Simulation summary

When the (100) face of Au9Sn in C2/m (14.0 Å slab) is calculated with PBEsol (remark: doubtful), the DOS within ~0.2 eV of E_F is 0.299 states/eV per atom. When the neutral V(Pd) defect (next to 6 Ga and 3 U) in GaPdU in P31m (cell size N_atoms = 27) is calculated with PBEsol, the mean radial shift ⟨Δr⟩ of the defect's first neighbours (negative if inward) is -0.094 Å and the greatest distance moved by any host atom is 0.200 Å. We ran OFR2 on the neutral Ta(W) defect in Ta5W2 in R-3m (28-atom cell, W-rich growth conditions) (remark: doubtful: it includes the strain energy of another functional's geometry) and found that its energy of formation is 0.33 eV. We ran HSE06+D3(BJ) on Nb2PdSSe5 in Cm and found that its DOS within ~0.4 eV of E_F is 0.132 states/eV per atom. We ran PBEsol on the neutral V(Y) defect in MnNiO6Y2 in C2/m (40-atom host supercell, chemical potentials taken from the elemental phases) and found that its energy of formation is 9.00 eV. When Ti2InN in P63/mmc is calculated with r²SCAN-L, the DOS within ~0.4 eV of E_F is 0.541 states/eV per atom. We ran r2SCAN on the (11-20) face of Cr2HfN4V in R3m (6.0 Å slab) (remark: doubtful) and found that its calculated band-gap energy is 0.15 eV. We ran rVV10 on a 2D slab of F2NiS6 in C2/m (1-layer-thick film) (remark: not the ground state) and found that its formation enthalpy is -0.47 eV per atom. When ordered Hf1.5Zr0.5BiP in P3m1 is calculated with LDA, the DOS within ~0.4 eV of E_F is 0.329 states/eV per atom. We ran r2SCAN on a neutral Cu vacancy (site 3 of 4) in HfZrCu6 in Pmm2 (32-atom cell, from the pure elements) and found that its energy of formation is 0.91 eV. We ran PET-MAD-S 1.6 (machine-learned potential) on K2MgS2Se2Zr in P2/m and found that its G_H is 29.02 GPa, its Hill Young's modulus E_H is 72.19 GPa, its maximum zone-centre phonon frequency ω_max of the modelled cell is 297.2 cm-1, its enthalpy of mixing ΔH_mix from the P2/m end members K2MgZrS4 and K2MgZrSe4 is 2.909 meV per atom, its Voigt-Reuss-Hill Poisson ratio ν_VRH is 0.244 and its aggregate compressional wave velocity V_P is 4.942 km s⁻¹. We ran LDA on the (100) surface of Be2SnGeP4 in I-4 (13.2 Å film) (remark: doubtful: the cells may differ in a second way, such as a distortion that only some of them made, so their differences needn't come from the stated change) and found that its electron affinity is 5.11 eV. We ran r2SCAN on the (101) face of Sn2Ta in I4/mcm (6.5 Å slab) (remark: doubtful: the cells may differ in a second way, such as a distortion that only some of them made, so their differences needn't come from the stated change) and found that its avg. NN distance r_NN is 2.809 Å, its slab thickness d between the centres of the outermost atoms is 5.093 Å and its closest atom–atom distance is 2.787 Å. We ran HSE06 on the Ga(Hg) defect (next to 4 Te) in CdHg2STe2 in Imm2 (1/10 substitution) (remark: doubtful: it includes the strain energy of another functional's geometry) and found that its substitution energy is 0.23 eV. We ran HSE06 on the (11-20) face of LaPSZn in R-3m (8.6 Å slab) and found that its calculated band-gap energy is 2.25 eV. When the P(O) defect (site 2 of 3) in O4SnSr2 in P42/ncm (1/16 substitution) is calculated with LC-ωPBE, the calculated energy gap between occupied and unoccupied states is 5.971 eV, the total spin moment per cell is 1 Bohr magnetons and the highest spin magnetic moment among all atomic sites is 0.545 Bohr magnetons. We ran PBEsol on the (101) face of CuNb2 in I4/mcm (3.8 Å slab) and found that its surface energy γ is 2.36 J m⁻². We ran r²SCAN+D4 on the neutral V(In) defect (site 2 of 4) in ordered In0.625Al0.375N in Pm (cell size N_atoms = 32) and found that its total spin moment per cell is 3 Bohr magnetons and its highest spin magnetic moment among all atomic sites is 0.628 Bohr magnetons. We ran r²SCAN+rVV10 on a sheet of MgSnSi2O6 in R3 (1 layer) (remark: doubtful) and found that its ionization potential (IP) is 4.79 eV. We ran HSE06 on the (11-20) face of ordered CdS0.75Te0.25 in R3m (6.3 Å slab) and found that its electron affinity is 3.71 eV. We ran r²SCAN+D3(BJ)-ATM on the (110) face of CaN2Si in I-42d (5.5 Å slab) and found that its surface energy γ is 1.77 J m⁻². When a thin film exposing the (110) face of AgIr2Mg3 (thickness: approx. 11 Å, indexing: ordered cell, substitution: Pd for outermost Ag) is calculated with HSE06, the DOS within ~0.2 eV of E_F is 0.260 states/eV per atom. We ran LDA on MgSe2Sr in R-3m and found that its calculated band-gap energy is 2.05 eV. We ran WC on Mg3O8V2 in R-3m (remark: doubtful: it includes the strain energy of another functional's geometry) and found that its formation enthalpy is -2.52 eV per atom.